Calculated properties

When the reaction AlH₃(N(CH₃)₃)* → AlH₃* + N(CH₃)₃* on Ru(0001) precovered with 13.8 Al per nm² (1.02 nm² surface supercell) is calculated with rev-vdW-DF2 (remark: this method missed its lab check on clean surfaces' barriers; the surface itself rearranges; no saddle, as the path falls straight to the products), the energy of the proposed path's top relative to the gas-phase reactant is -0.82 eV.
When Si diffusion along the Σ3 (112)[1-10] symmetric tilt grain boundary in fcc Ir is calculated with r²SCAN (remark: this method missed its lab check), the segregation energy from its most stable site in bulk Ir (negative if bound) is -0.50 eV.
We ran r2SCAN+rVV10 on antipolar orthorhombic (Pbca) ZrO2 with Ba on 6.25% of the cation sites and compensating vacancies on 3.12% of the O sites (clamped to the polar phase's (001) plane at +2% biaxial strain, in its own lowest orientation, one quasi-random Zr30Ba2O62 cell) (remark: not checked against measurements) and found that its shortest edge of the pseudocubic cell is 4.976 Å, its middle edge of the pseudocubic cell is 5.157 Å and its longest edge of the pseudocubic cell is 5.422 Å.
We ran DD-PBE0 on HSE06 geometries on the iridium interstitial in gallium nitride GaN (charge +2, spin 1/2, about Cs symmetry, nucleus: Ir with 3 N at 1.74 to 2.18 Å and 4 Ga at 2.33 to 2.73 Å, part of the defect and with the most spin) (remark: this charge is never the stable one) and found that its net spin on the atom (in its Voronoi cell) is 0.507 electrons.
We ran r²SCAN on a Zn atom (bonded to 4 O and 1 H; to 5 O without the defect; 2.13 Å from the defect) at an O vacancy holding two H (charge 0; as two H on metals; the missing O was bonded to 1 In and 3 Zn; nearest metals In at 2.0 Å, Zn at 2.1 Å, Zn at 2.1 Å, Zn at 2.3 Å and In at 3.3 Å) in In-Zn-O in the amorphous phase (In:Zn at. ratio 1:3) (remark: not checked against measurements; a learned potential made the glass; with the core hole its sign may differ) and found that its initial-state Zn 1s binding-energy shift (relative to its element's mean in the defect-free film) is 0.06 eV and its initial-state Zn 1s binding-energy shift (relative to the same atom without the defect) is 0.42 eV.
When gaseous VO(OH)3 (name: trihydroxooxovanadium) is calculated with binary-encounter-Bethe (BEB) theory on G0W0 levels//ωB97X-D3(BJ) (remark: not checked against measurements), the electron-impact ionization rate coefficient (Maxwellian electrons, kT = 2 eV) is 1.1e-16 m³/s, the electron-impact ionization rate coefficient (Maxwellian electrons, kT = 3 eV) is 1.3e-15 m³/s, the electron-impact ionization rate coefficient (Maxwellian electrons, kT = 5 eV) is 1e-14 m³/s and the electron-impact ionization rate coefficient (Maxwellian electrons, kT = 10 eV) is 6.2e-14 m³/s.
When an ordered monolayer of the amine C12H27N (R-NH2 → RNH2*, R = dodecyl) on bare CoSi2(111), ending in a Si-Co-Si trilayer (molecular coverage 5.47 nm⁻², 2 per periodic cell) is calculated with rev-vdW-DF2 (remark: not checked against measurements; not every molecule is bonded to the surface), the reaction energy per molecule (from the uncoated surface and the gas, negative if favourable) is -1.00 eV and the reaction energy per area (from the uncoated surface and the gas, negative if favourable) is -5.5 eV/nm².
When CoH(PF₃)₄* → CoH(PF₃)₃* + PF₃* on the Co/Si-terminated CoSi(100) surface with 20.5 preadsorbed Co atoms/nm² (1.56 nm² surface supercell) is calculated with rev-vdW-DF2 (remark: this method missed its lab check on clean surfaces' barriers; it may split as it lands; the path may rise further; only an estimate, as no saddle converged; further bonds break past the saddle), the activation barrier from the adsorbed reactant is 0.38 eV.